When gaseous GaHEt2 (name: diethylhydridogallium) is calculated with ωB97M-V//ωB97X-D3(BJ) (remark: the ion is at best metastable), the Ga 4p share of the extra electron's orbital in the relaxed anion is 65 %, the Ga 4s share of the extra electron's orbital in the relaxed anion is 12 %, the H 1s share of the extra electron's orbital in the relaxed anion is 8 %, the C 2p share of the extra electron's orbital in the relaxed anion is 6 %, the share of the extra electron's orbital in the relaxed anion that lies outside the free atoms' occupied shells is 7 % and the root-mean-square radius of the extra electron's orbital in the relaxed anion is 2.2 Å.